Computed values

Task: estimate the r²SCAN+rVV10 result for C12H8Br2CoN4 in Pnnm.
Answer: N_v at 300 K 1e+20 per cm³, separation of the two highest valence bands in the VBM spin channel 0.00 eV and E_VBM − E_VBM(opposite spin) 0.11 eV

Task: estimate the r²SCAN+U result for V3O(PO4)3 in P2_1/m, No. 11.
Answer: N_v at 300 K 8.1e+20 per cm³, separation of the two highest valence bands in the VBM spin channel 0.00 eV and E_VBM − E_VBM(opposite spin) 1.66 eV